compound, symmetry, system, method, remark, computed band gap [eV]
Mo3S4Se2, -, sheet, DFT (r2SCAN), -, 1.62
monoclinic ordered Hf0.125Ti0.875Si, "Pm, monoclinic", -, DFT (PBEsol), -, 0.00
Li2BaSrF6, P4/mmm, -, PBE0@PBE, -, 9.79
trigonal AlBN2, "P3m1, trigonal", at 4.5 GPa, DFT (PBEsol), -, 0.00
trigonal Li2CrO2, "P-3m1, trigonal", -, revTPSS, -, 0.00
rhombohedral LaLuAl2O6, "R32, rhombohedral", "(0001) biaxial strain, ε∥ = +2.4%, ε⊥ = 0", rSCAN, -, 5.26
orthorhombic ordered W0.5Mo0.5O3, "Pmm2, orthorhombic", (001) in-plane biaxial strain of -3%, DFT (PBEsol), -, 0.19
trigonal ordered Ge0.375Si0.625, "P3m1, trigonal", "(0001) biaxial strain, ε∥ = -3%, ε⊥ = 0", DFT (PBE), doubtful: the gap is so narrow that the bands may be crossed or inverted, 0.11